We ran r2SCAN on Cs2MgTiTe4 in No. 121 and found that its V/N is 39.3 Å³ per atom. When B2 TiCo in Pm-3m (+3% biaxial strain in the (110) plane, other dimensions held) is calculated with MEAM (force field), the lowest zone-center optical phonon frequency (negative if imaginary) is 281.9 cm-1. When Zr3IrNi2Zn3 in No. 189 is calculated with r2SCAN+rVV10, the V/N is 15.7 Å³ per atom. We ran r2SCAN on ZrTi3B2S2 in No. 156 and found that its intrinsic resistivity at 300 K is 28.9 micro-ohm cm. When Cs2PbZn2O4 in No. 12 is calculated with TASK, the direction-averaged hole mass mh (harmonic mean) is 2.518 m_0. When NaAgTe in No. 67 is calculated with r2SCAN (remark: doubtful: it relaxed to a cell whose proportions differ from the given one's by over 8%; without LO-TO splitting), the maximum zone-center phonon frequency (no LO-TO splitting) is 203 cm-1. We ran PBEsol on NbCuNi6 in Cmmm (at 4 GPa) (remark: without LO-TO splitting) and found that its maximum zone-center phonon frequency (no LO-TO splitting) is 291 cm-1. We ran PET-MAD-S 1.6 (machine-learned potential) on MgPd5 in No. 65 (+2.4% biaxial strain in the (001) plane, other dimensions held) and found that its elastic strain energy is 14.64 meV/atom and its ⟨σ∥⟩ (tension positive) is 6.077 GPa. When Al2B2P3Sb in R3m is calculated with HSE06, the formation enthalpy is -0.23 eV per atom. We ran HSE06 on LaScS2 in No. 160 (remark: doubtful) and found that its average Fermi velocity is 3.819 10⁵ m/s. When HfCuZn in P-6m2 is calculated with PET-OMat-S (machine-learned potential), the formation enthalpy is -0.18 eV per atom. When MgPt4AgSb in P4/mmm is calculated with PBEsol (remark: without LO-TO splitting), the maximum zone-center phonon frequency (no LO-TO splitting) is 269 cm-1. We ran PET-OMat-S (machine-learned potential) on SrCaZnBiAs in No. 36 and found that its bulk modulus B0 is 38 GPa. When magnesium metasilicate post-perovskite (+2% uniaxial strain along [010]) is calculated with PBEsol, the elastic strain energy is 3.615 meV/atom and the tension-positive uniaxial stress is 7.511 GPa. We ran HSE06 on TiSi3C4 in No. 156 (+1.6% uniaxial strain along [1-100]) and found that its computed band gap is 1.67 eV. We ran HSE06 on Fe3Si (triiron silicide) in No. 225 (-1.6% uniaxial strain along [001]) and found that its lowest zone-center optical phonon frequency (negative if imaginary) is -108.6 cm-1. When KAuF6 (potassium hexafluoroaurate) in No. 166 is calculated with HSE06 (remark: without LO-TO splitting), the maximum zone-center phonon frequency (no LO-TO splitting) is 640 cm-1. We ran PBEsol on ordered GaP0.75As0.25 in No. 166 and found that its volumetric mass density is 5.446 g/cm3, its average nearest-neighbor distance is 2.535 Å, its unit cell dimension a is 3.620 Å, its cell length c is 36.00 Å and its average distance from the Ga site to its 6 nearest neighbors is 2.575 Å. We ran rSCAN on GaAlNAs in No. 17 (+1% biaxial strain in the (010) plane) (remark: doubtful: the average over energy may be far from the value at the Fermi level itself, and can even change the other way) and found that its N(E) within ~0.2 eV of EF is 0.142 states/eV per atom. When Sr5TeS3Se in No. 8 is calculated with HSE06 (remark: doubtful: it includes the strain energy of another functional's geometry), the mixing enthalpy with respect to C2/m Sr5S4Se and C2/m Sr5Te4Se is 27.09 meV/atom. When Ba4BiAsO8 in Cmmm (+1.5% uniaxial strain along [100]) is calculated with PBEsol (remark: without LO-TO splitting), the maximum zone-center phonon frequency (no LO-TO splitting) is 638 cm-1. We ran SOGGA11 on In2SiSTe2 in No. 156 (remark: doubtful: it relaxed to a cell whose proportions differ from the given one's by over 8%) and found that its N(E) within ~0.2 eV of EF is 0.440 states/eV per atom. When BaCu2AsP in No. 107 (on the lattice of BaRh2AsP) is calculated with r2SCAN, the phonon-limited basal-plane resistivity at room temperature is 24.31 micro-ohm cm, the c-axis electron-phonon resistivity at room temperature is 51.69 micro-ohm cm, the electron-phonon coupling strength λ is 0.469 and the electron mean free path (EMFP) at room temperature is 5.497 nm. We ran HSE06 on TiCu2Al in No. 216 (remark: without LO-TO splitting) and found that its maximum zone-center phonon frequency (no LO-TO splitting) is 349 cm-1.